an independent-particle absorption spectrum (r2SCAN+U, shifted to HSE06's gap) run on spinel nickel germanate, gap: HSE06, wavelength: 589, thickness: 500 finished: theoretical blueshift of the optical absorption onset from the electronic band gap = 0.89 eV, RI at 589 nm = 2.03, double refraction for 589 nm light = 0.007